Computed values

| formula | space group | case | functional | vacuum work function [eV] |
|---|---|---|---|---|
| HfPdGa$_{2}$ | #62 | (100) face, 9.8 Å thick film | HSE | 4.21 |
| TiPdAu$_{2}$ | #59 | (100) face, 7.0 Å thick film | r²SCAN | 4.76 |